Calculated properties

a 3-atom In cluster on CH3-terminated Si(111), with one CH3 per top-layer Si atom (lowest heaped or upright form) was studied in r2SCAN+rVV10, where its shortest In-In distance within the cluster equals 2.91 Å, its shortest distance to a surface H atom equals 3.09 Å, its net Bader charge on the cluster equals 0.06 e, its net Hirshfeld spin moment on the cluster equals 2.8 μB and its adhesion energy against the free cluster frozen in this shape (positive if bound) equals 0.35 eV.